DFT results

Calculations on MoCl5 adsorbed on a full inhibitor layer of phenylphosphonic acid (bound by PhPO3H2 + OH* → PC6H6O3* + H2O; 3.4 per nm²), less one molecule per cell, on amorphous SiO2 with 4.1×10¹⁴ OH/cm² (1.45 nm² cell) with optB88-vdW//r2SCAN+rVV10 (remark: not checked against measurements; one patch of a glass that a learned potential made; the slab has a lower form) yield an energy of molecular adsorption, with negative values meaning bound of -1.89 eV.